r2SCAN+rVV10 run on C8H12CuN6O4 [No. 2] finished: electron density of states mass = 12 m_e, effective density of conduction states at 300 K = 1e+21 per cm³, distance to the next conduction band of its spin = 0.00 eV, distance to the conduction bottom of the other spin = 0.89 eV, hole mass = 9.7 m_e, hole density of states mass = 6.9 m_e
r²SCAN run on Sc5TaIr6 [Immm] finished: bulk modulus = 189 GPa
r²SCAN run on Mg6IrPt2 [P-3m1] finished: colour CIELAB (L*) = 83, colour CIELAB (a*) = 0.00, colour CIELAB (b*) = 4, colour CIELAB (C*) = 4
r²SCAN run on AgFeBaP [No. 129] finished: resistivity times mean free path along worst axis = 66.2 ×10⁻¹⁶ Ω m²
r²SCAN run on Ga9KFr2 [No. 119] finished: electrons per atom (filled shells, K 3p) = 6.0, band centre from the valence band top (filled shells, K 3p) = -15.77 eV, electrons per atom (filled shells, Ga 4s) = 1.1, band centre from the valence band top (filled shells, Ga 4s) = -6.10 eV, electrons per atom (filled shells, Ga 4p) = 2.2, band centre from the valence band top (filled shells, Ga 4p) = -3.02 eV
r²SCAN run on PtNiMnV [No. 47] finished: elastic constant (C44) = 138 GPa, elastic constant (C55) = 147 GPa, elastic constant (C66) = 153 GPa
r²SCAN run on ErSeO3Cl [No. 62] (remark: 4f levels left out) finished: gap slope with pressure = -50.9 meV/GPa, calculated gap slope with log volume = 1.86 eV, hydrostatic bulk modulus = 36.5 GPa
r²SCAN run on Sn4AuRb3 [No. 59] finished: mean electron mass = 0.47 electron masses
r²SCAN run on BiSc4S2 [No. 63] finished: permittivity at 633 nm (ε1) = -0.43, permittivity at 633 nm (ε2) = 13
r2SCAN+rVV10 run on C6H14CuN2O6 [No. 4] finished: electron mass within layers = 40 m_e, electron density of states mass = 18 m_e, effective density of conduction states at 300 K = 1.9e+21 per cm³, distance to the next conduction band of its spin = 2.25 eV, hole mass = 8.0 m_e, hole mass within layers = 5.3 m_e
r²SCAN run on CuRh4Ti3 [No. 123] finished: plasma frequency = 3.52 eV, rms Fermi velocity = 3.20 ×10⁵ m/s, resistivity times mean free path = 13.9 ×10⁻¹⁶ Ω m², lowest plasma frequency = 3.12 eV, highest plasma frequency = 3.71 eV, resistivity times mean free path along best axis = 12.4 ×10⁻¹⁶ Ω m²
r2SCAN+U run on CaMnTi8P12O48 [No. 148] finished: mean Bader charge (Ca) = 1.70 e, mean Bader charge (Mn) = 1.63 e, mean Bader charge (Ti) = 2.51 e, mean Bader charge (P) = 3.91 e, mean Bader charge (O) = -1.47 e
r2SCAN+rVV10 run on RhNiSr6 [No. 12] finished: shear modulus = 11.2 GPa, Young's modulus = 27.7 GPa, Poisson ratio = 0.23, density = 3.51 g/cm³, hydrostatic bulk modulus = 17.0 GPa, universal anisotropy index = 0.25
HSE06 run on ZrCaTlF7 [No. 63] finished: calculated band gap = 6.71 eV
r2SCAN+rVV10 run on PuPb3Na2S6 [No. 12] finished: volume = 24.4 Å³ per atom
r²SCAN run on Li2HfZrRh2Ge2 [P-4m2] finished: hole mass (in the ab plane) = 0.94 m_e, hole mass (along c) = 1.1 m_e
r²SCAN run on EuSc(BO3)2 [R-3] finished: magnetisation = 0.62 T
r²SCAN run on Sn3Ca5Sr2N2 [No. 65] finished: interband ε2 (3 eV) = 11, interband ε2 (5 eV) = 5.6
r2SCAN+U run on elpasolite CeNaCs2Br6 finished: highest NQR line (Br) = 20.6 MHz
r²SCAN run on CuEr2Ge6 [No. 38] finished: plasma frequency = 3.98 eV, rms Fermi velocity = 7.40 ×10⁵ m/s, resistivity times mean free path = 25.0 ×10⁻¹⁶ Ω m², lowest plasma frequency = 2.96 eV, highest plasma frequency = 4.53 eV, resistivity times mean free path along best axis = 21.0 ×10⁻¹⁶ Ω m²
r²SCAN run on InSrIO6 [No. 163] finished: energy above hull = 0.0 meV/atom, cohesive energy = 4.03 eV/atom, density = 5.31 g/cm³, formation energy with spin-orbit coupling = -1.519 eV/atom
r2SCAN+rVV10 run on InTa4Te6Se2 [Imm2] finished: energy above hull = 4 meV/atom, cohesive energy = 4.88 eV/atom, density = 8.43 g/cm³, formation energy with spin-orbit coupling = -0.537 eV/atom
r²SCAN run on Mg3Hf2NbN6 [C2/m] finished: electrons per atom (filled shells, Hf 5d) = 2.1, band centre from the Fermi level (filled shells, Hf 5d) = -5.12 eV, electrons per atom (filled shells, Nb 4d) = 3.1, band centre from the Fermi level (filled shells, Nb 4d) = -4.86 eV, electrons per atom (filled shells, N 2p) = 4.4, band centre from the Fermi level (filled shells, N 2p) = -4.48 eV
r²SCAN run on PdRhSb [No. 129] finished: resistivity times mean free path along worst axis = 41.9 ×10⁻¹⁶ Ω m²